First-principles data

Within HSE06 hybrid DFT, FeHfNa2S4 (space group No. 82) is found to have a calculated band gap of 3.17 eV.
Within r²SCAN+D4, B4H4S6 (space group No. 1) is found to have a formation energy of -0.25 eV per atom.
CuPdPt2Zn2 (space group No. 123) was studied in r2SCAN meta-GGA, where its formation energy equals -0.48 eV per atom.
Within r2SCAN meta-GGA, Al2CoZn (space group No. 136) is found to have a magnetic moment of 0.00 μB per atom.